Calculated properties

* B2 LuIr in Pm-3m: r²SCAN E_form -1.01 eV per atom; vs lab value: formation enthalpy -171 kJ/mol (298 K, high temperature calorimetry)
* ZrNiSb in F-43m: r²SCAN E_form -0.69 eV per atom
* NpAg₃Cl₈ in No. 166: r2SCAN+rVV10 E_form -1.27 eV per atom
* ZnPdSc in No. 189: r²SCAN E_form -0.71 eV per atom
* Ho₂PrCs₃S₆ in No. 12: r2SCAN+rVV10 E_form -2.15 eV per atom
* Pd₅HfAs in No. 123: r²SCAN E_form -0.68 eV per atom
* V₂LuGdO₈ in No. 119: r²SCAN E_form -3.24 eV per atom
* Ga₄In₂Mg₃ in No. 15: r²SCAN E_form -0.05 eV per atom